Calculated properties

* Fe2IrGe (F-43m): DFT (r2SCAN) volume dependence of the magnetic moment, ∂ln m/∂ln V 0.82, bulk modulus (K) 205 GPa